First-principles data

The reaction HexSH → C6H13S* + H* (by S-H scission, opening one of the surface's Si-O bonds; HexSH = hexanethiol) on methylated amorphous SiO2 with 2.8 Si-CH3/nm² and 1.4 OH/nm² (model of SiOCH) (A = 1.45 nm², P = 10 Pa) was studied in transition-state theory on HSE06-D3(BJ)//r2SCAN+rVV10 (remark: r2SCAN+rVV10 missed its lab check on sticking probabilities; one patch of a glass that a learned potential made; the product can fall back, so it assumes a further step that takes 1 s; the slab may have a lower form; with estimated vibrations), where its log10 of the net rate per site in s⁻¹, ignoring competing reactions (150 °C) equals -24.6, its log10 of the net rate per site in s⁻¹, ignoring competing reactions (250 °C) equals -22.7, its log10 of the net rate per site in s⁻¹, ignoring competing reactions (350 °C) equals -21.5 and its log10 of the net rate per site in s⁻¹, ignoring competing reactions (450 °C) equals -20.5.